At the PET-MAD-S 1.6+D3(BJ) (machine-learned potential) level, GaAlAsSb (R3m) (-1% biaxial strain in the (0001) plane) (remark: without LO-TO splitting) shows a maximum zone-center phonon frequency (no LO-TO splitting) of 338 cm⁻¹.
At the GGA-PBE level, Ba2TiSnO6 (Pmm2) (+1% biaxial strain in the (001) plane) (remark: without LO-TO splitting) shows a maximum zone-center phonon frequency (no LO-TO splitting) of 627 cm⁻¹.